First-principles data

compound	symmetry	theory	unit-cell parameter a [angstrom]	c [angstrom]	mass per unit volume [g/cm3]	⟨d_NN⟩ [angstrom]	shortest Zn nearest-neighbour distance [angstrom]	longest Zn bond length in the first coordination shell [angstrom]
Zn6STe5	P3m1, no. 156	HSE06	4.259	20.95	5.359	2.577	2.349	2.664